Simulation summary

r2SCAN meta-GGA run on BaPtZn (space group Pnma) finished: absorptive part of the interband relative permittivity at 0.5 eV = 36, absorptive part of the interband relative permittivity at 0.75 eV = 27, absorptive part of the interband relative permittivity at 1 eV = 30, absorptive part of the interband relative permittivity at 1.25 eV = 27, absorptive part of the interband relative permittivity at 1.5 eV = 23, absorptive part of the interband relative permittivity at 2 eV = 14
r2SCAN meta-GGA run on Ag2ZnGa6 (space group C2/m) finished: intensity reflection coefficient at 450 nm = 81 %, intensity reflection coefficient at 550 nm = 79 %, intensity reflection coefficient at 633 nm = 80 %, intensity reflection coefficient at 650 nm = 80 %
r2SCAN+rVV10 run on BaAsH (space group P21/m) finished: average Bader volume of Ba = 29.0 Å³, average Bader volume of As = 40.3 Å³, average Bader volume of H = 8.4 Å³
r2SCAN meta-GGA run on Ca4Pd2Zn3 (space group C2/m) finished: real part of the dielectric function at 633 nm = -11, imaginary part of the relative permittivity at 633 nm = 9.1
r2SCAN+rVV10 run on InSn2Se3 (space group Immm) finished: real part of the dielectric function at 633 nm = 15, imaginary part of the relative permittivity at 633 nm = 27
r2SCAN+rVV10 run on CsAcZnSe3 (space group Cmcm) finished: ΔEf = -1.66 eV atom⁻¹
r2SCAN meta-GGA run on LaZrTi (space group P4/nmm) finished: ΔEf = 0.12 eV atom⁻¹
r2SCAN meta-GGA run on Cu2InAlSe3S (space group P1) finished: shear modulus G = 27.9 GPa, elastic modulus (E) = 73.9 GPa, Poisson's ratio = 0.32, calculated density = 5.04 g/cc, bulk modulus = 69.3 GPa, universal elastic anisotropy (AU) = 0.82